Computed values

1. OH-terminated anatase TiO$_2$(001) (4.7 terminal OH nm⁻²), surface Ti atom (bonded to 5 O, and to Cl of the adsorbate; 1.6 Å below the adsorbate-free surface's top heavy atom) beside intact adsorbed MoO2Cl2, surface coverage 0.78 nm⁻²: PBEsol ΔSCF on r²SCAN+rVV10 geometries (remark: its lab check passed, but had no case like this; the real surface's full reconstruction is left out; less sure for a transition metal in a compound) core-level Ti 2p3/2 binding-energy shift (relative to the substrate's own line) -0.06 eV